Calculated properties

One NH3 molecule in amorphous Si46N32C26H28 (SiCN:H, [H] = 21 at.%) (at one cell's bottleneck, in a ring of 10 Si, 6 C and 4 N atoms, centred 1.79 Å from the nearest atom of the undisturbed glass, closest contact H to N 1.85 Å) was studied in rev-vdW-DF2 on r2SCAN+rVV10 geometries (remark: not checked against measurements; the glass is a bond-switching model; for the intact gas, which may also react with the glass), where its permeation activation energy EP (maximum along the most favorable pathway through the glass, measured from the free gas) equals 0.50 eV.
Within rev-vdW-DF2 on r2SCAN+rVV10 geometries, one N2 molecule in TiO2 in the amorphous state (at one cell's bottleneck, centred 1.57 Å from the nearest atom of the undisturbed glass, closest contact N to O 2.17 Å) (remark: not checked against measurements; a learned potential made the glass; bonds of the glass change; the gas only turns or shifts at the saddle; the barrier is only a lower bound for its path; a lower path may be missing) is found to have a permeation activation energy EP (maximum along the most favorable pathway through the glass, measured from the free gas) of 4.28 eV and a diffusion barrier (highest point on the lowest-barrier path through the glass, relative to the lowest-energy site) of 3.31 eV.
Within PBE0-D3(BJ) on r2SCAN+rVV10 geometries, one He atom in As2Se3 in the amorphous state (at one cell's bottleneck, centred 2.15 Å from the nearest atom of the undisturbed glass, closest contact He to Se 2.62 Å) (remark: not checked against measurements; a learned potential made the glass; the top is approximate, as no saddle converged) is found to have a permeation activation energy EP (maximum along the most favorable pathway through the glass, measured from the free gas) of 0.42 eV and a diffusion barrier (highest point on the lowest-barrier path through the glass, relative to the lowest-energy site) of 0.42 eV.
Within r2SCAN on r2SCAN+rVV10 geometries, one CO2 molecule in Si30B8O72 model of borosilicate glass with four B for every 15 Si (at one cell's bottleneck, in a ring of 7 Si, 3 B and 10 O atoms, centred 2.44 Å from the nearest atom of the undisturbed glass, closest contact C to O 2.69 Å) (remark: not checked against measurements; the glass is a bond-switching model) is found to have a permeation activation energy EP (maximum along the most favorable pathway through the glass, measured from the free gas) of 0.44 eV and a diffusion barrier (highest point on the lowest-barrier path through the glass, relative to the lowest-energy site) of 0.61 eV.
Within r2SCAN on r2SCAN+rVV10 geometries, one HF molecule in GeSe2 in the amorphous state (at one cell's bottleneck, centred 2.61 Å from the nearest atom of the undisturbed glass, closest contact H to Se 2.14 Å) (remark: not checked against measurements; a learned potential made the glass) is found to have a permeation activation energy EP (maximum along the most favorable pathway through the glass, measured from the free gas) of 0.10 eV and a diffusion barrier (highest point on the lowest-barrier path through the glass, relative to the lowest-energy site) of 0.41 eV.
Within PBE0-D3(BJ) on r2SCAN+rVV10 geometries, one HF molecule in amorphous SiO2 (at one cell's bottleneck, in a ring of 9 Si and 9 O atoms, centred 2.34 Å from the nearest atom of the undisturbed glass, closest contact H to O 1.68 Å) (remark: not checked against measurements; a learned potential made the glass) is found to have a permeation activation energy EP (maximum along the most favorable pathway through the glass, measured from the free gas) of 0.12 eV and a diffusion barrier (highest point on the lowest-barrier path through the glass, relative to the lowest-energy site) of 0.51 eV.
One Ar atom in silicon-rich hydrogenated amorphous silicon nitride (SiN:H) with 13% H (modelled as Si52N56H16) was studied in r2SCAN+rVV10 (remark: not checked against measurements; the glass is a bond-switching model), where its energy barrier for permeation from the gas phase to the highest saddle point on the most favourable path through the glass, median across 5 simulation cells equals 5.41 eV, its E_top − E_gas for permeation, ZPE included (highest point of the easiest path through the glass above the free-gas level, 5-cell median) equals 5.45 eV, its overall diffusion barrier along the optimal minimum-energy path (MEP) through the glass, referenced to the lowest-energy site (5-cell median) equals 5.09 eV and its activation energy for diffusion with ZPE correction (peak of the most favourable route through the glass, measured from the lowest-energy site, median across 5 cells) equals 5.11 eV.
One HF molecule in amorphous SiOₓ with x = 1.5 (modelled as Si44O66) (at one cell's bottleneck, in a ring of 8 Si and 7 O atoms, centred 1.81 Å from the nearest atom of the undisturbed glass, closest contact H to O 1.68 Å) was studied in rev-vdW-DF2 on r2SCAN+rVV10 geometries (remark: not checked against measurements; the glass is a bond-switching model), where its permeation activation energy EP (maximum along the most favorable pathway through the glass, measured from the free gas) equals 0.59 eV and its diffusion barrier (highest point on the lowest-barrier path through the glass, relative to the lowest-energy site) equals 1.11 eV.
One Ar atom in Y2Si2O7 in the amorphous state (at one cell's bottleneck, in a ring of 2 Y, 3 Si and 5 O atoms, centred 1.68 Å from the nearest atom of the undisturbed glass, closest contact Ar to O 2.43 Å) was studied in r2SCAN+rVV10 (remark: not checked against measurements; a learned potential made the glass), where its permeation activation energy EP (maximum along the most favorable pathway through the glass, measured from the free gas) equals 2.97 eV, its diffusion barrier (highest point on the lowest-barrier path through the glass, relative to the lowest-energy site) equals 2.54 eV and its ΔZPE (permeation barrier) equals 0.03 eV.
One Kr atom in hydrogenated amorphous silicon, with 10% H (modelled as H12Si108) (at one cell's bottleneck, in a ring of 11 Si atoms, centred 0.69 Å from the nearest atom of the undisturbed glass, closest contact Kr to H 2.38 Å) was studied in r2SCAN on r2SCAN+rVV10 geometries (remark: not checked against measurements; a learned potential made the glass), where its permeation activation energy EP (maximum along the most favorable pathway through the glass, measured from the free gas) equals 3.98 eV and its diffusion barrier (highest point on the lowest-barrier path through the glass, relative to the lowest-energy site) equals 2.78 eV.
One NH3 molecule in amorphous Si40O70 (SiOₓ, x = 1.75) (at one cell's bottleneck, in a ring of 7 Si and 7 O atoms, centred 1.78 Å from the nearest atom of the undisturbed glass, closest contact N to Si 1.93 Å) was studied in r2SCAN+rVV10 (remark: not checked against measurements; the glass is a bond-switching model), where its permeation activation energy EP (maximum along the most favorable pathway through the glass, measured from the free gas) equals 0.42 eV, its diffusion barrier (highest point on the lowest-barrier path through the glass, relative to the lowest-energy site) equals 1.11 eV and its ΔZPE (permeation barrier) equals 0.16 eV.
Within r2SCAN+rVV10, one Ar atom in LaAlO3 in the amorphous state (at one cell's bottleneck, in a ring of 1 Al, 3 La and 4 O atoms, centred 1.14 Å from the nearest atom of the undisturbed glass, closest contact Ar to O 2.52 Å) (remark: not checked against measurements; a learned potential made the glass; bonds of the glass change) is found to have a permeation activation energy EP (maximum along the most favorable pathway through the glass, measured from the free gas) of 3.69 eV, a diffusion barrier (highest point on the lowest-barrier path through the glass, relative to the lowest-energy site) of 2.58 eV and a ΔZPE (permeation barrier) of 0.03 eV.
One NH3 molecule in TiSi2O6 in the amorphous state (at one cell's bottleneck, in a ring of 1 Ti, 5 Si and 6 O atoms, centred 1.66 Å from the nearest atom of the undisturbed glass, closest contact H to O 1.76 Å) was studied in r2SCAN+rVV10 (remark: not checked against measurements; a learned potential made the glass; one of the path's saddles is unconfirmed, so the barrier may be too low; a lower path may be missing), where its permeation activation energy EP (maximum along the most favorable pathway through the glass, measured from the free gas) equals 0.29 eV, its diffusion barrier (highest point on the lowest-barrier path through the glass, relative to the lowest-energy site) equals 1.37 eV and its ΔZPE (permeation barrier) equals 0.15 eV.
Within r2SCAN+rVV10, one triplet O2 molecule in ZrSiO4 in the amorphous state (remark: not checked against measurements; a learned potential made the glass; the search can miss sites where the gas takes an electron or reacts; in some cells a lower path may be missing) is found to have an energy barrier for permeation from the gas phase to the highest saddle point on the most favourable path through the glass, median across 5 simulation cells of 1.98 eV, an E_top − E_gas for permeation, ZPE included (highest point of the easiest path through the glass above the free-gas level, 5-cell median) of 2.04 eV, an overall diffusion barrier along the optimal minimum-energy path (MEP) through the glass, referenced to the lowest-energy site (5-cell median) of 1.91 eV and an activation energy for diffusion with ZPE correction (peak of the most favourable route through the glass, measured from the lowest-energy site, median across 5 cells) of 1.91 eV.
Within rev-vdW-DF2 on r2SCAN+rVV10 geometries, one Ne atom in amorphous InGaZnO4 (at one cell's bottleneck, in a ring of 2 Ga, 3 In, 1 Zn and 6 O atoms, centred 1.75 Å from the nearest atom of the undisturbed glass, closest contact Ne to O 2.27 Å) (remark: not checked against measurements; a learned potential made the glass; bonds of the glass change; a lower path may be missing) is found to have a permeation activation energy EP (maximum along the most favorable pathway through the glass, measured from the free gas) of 2.79 eV and a diffusion barrier (highest point on the lowest-barrier path through the glass, relative to the lowest-energy site) of 1.95 eV.